Formula  Symmetry  Case  Functional  Net spin moment of the cell [μB]  Largest spin moment on one atom [μB]
ordered Sn0.5Si0.5O2  Cmmm, #65  N substituting for O (N_O) (4-fold site), 25% N-doped  AM05  1  0.660